Formula	Space group	Case	Theory	Remark	Result	expt.
Al1 B2 In1 P2 Sb2	#25	-	DFT-r2SCAN	-	ΔEf 0.1 eV atom⁻¹	-
Zn2Si	R-3m	-	optB88-vdW	-	electronic density of states near the Fermi level (within about 0.2 eV) 0.293 states/eV per atom	-
Fe3O4	Fd-3m	-	PBEsol+SOC	doubtful: the run may have ended in a false, metastable or unconverged electronic or spin state	electronic density of states near the Fermi level (within about 0.4 eV) 0.866 states/eV per atom; largest single-site spin moment (m_max) 3.353 Bohr magnetons	ordered moment 3.7 μB (powder, for Fe, 298 K, B (octahedral) site, room temperature uncertain)
Ag1 Ca1 Se4 Sr1 Y1	#10	-	SevenNet-l3i5 (machine-learned potential)	-	compression modulus 51 GPa	-
B1 Co3 Zr1	#221	-	DFT-HSE06	-	electronic density of states near the Fermi level (within about 0.2 eV) 0.073 states/eV per atom; Hill shear modulus 114.2 GPa; isotropic Young's modulus in the Voigt–Reuss–Hill (VRH) scheme 295.5 GPa; elastic constant C11 461.8 GPa; elastic constant C12 127.9 GPa; elastic constant C44 88.17 GPa	-
PdSbAs	Pmn21	-	SevenNet-0 (machine-learned potential)	doubtful: it relaxed to a cell whose proportions differ from the given one's by over 8%	V/N 22 Å³ per atom	-
Al2 La2 O2 S1 Se3	#26	in the La2Ga2O2Se3S lattice	DFT-r2SCAN	-	calculated energy gap 2.0 eV	-
B19′ NiTi	-	applied [100]–[010] shear of +2.4%	DFT-PBEsol	doubtful: it relaxed to a cell whose proportions differ from the given one's by over 8%; without LO-TO splitting	highest phonon wavenumber at q = 0 (without LO–TO splitting) 254 1/cm	-